DFT results

formula & symmetry & case & functional & remark & calculated band gap [eV] \\
\hline
cubic Ta$_{6}$CuSn & Pm-3, no. 200 & - & HSE06 hybrid DFT & - & 0.0 \\
trigonal ZrSnS$_{2}$Te$_{2}$ & P3m1, no. 156 & +0.75% strain applied along the [11-20] axis & HSE06+D3(BJ) & - & 0.0 \\
cubic Cd$_{2}$Si & Fm-3m, no. 225 & - & r²SCAN+D3(BJ) & - & 0.0 \\
cubic Pt$_{2}$B & Fm-3m, no. 225 & - & HSE06 hybrid DFT & - & 0.0 \\
In3Ga2As5 & R3m & on the lattice of In3Ga2P5 & HISS & - & 1.3 \\
tetragonal Mg$_{5}$SSe$_{4}$ & I4/mmm, no. 139 & - & evGW@r²SCAN & - & 3.5 \\
BaSr2Ca3Si2Cl4 & C2 & - & HSE06 hybrid DFT & - & 0.7 \\
trigonal CdHgS$_{2}$ & P3m1, no. 156 & biaxially strained by +2.4% in the (0001) plane, cell otherwise fixed & DFT-LDA & doubtful: the gap is so narrow that the bands may be crossed or inverted & 0.1 \\
orthorhombic Mg$_{2}$Zn$_{2}$S$_{3}$Te & Amm2, no. 38 & - & PBE0+SOC & - & 2.6 \\
monoclinic MgB$_{2}$SeS$_{3}$ & Cm, no. 8 & biaxial ε$_{∥}$ = +0.75%, (100) plane & r2SCAN meta-GGA & - & 2.1 \\
B2PSb & R3m & +0.5% uniaxial strain along [0001] & HSE06 hybrid DFT & - & 0.9 \\
rhombohedral RbTlS & R3m, no. 160 & - & WC & - & 1.5 \\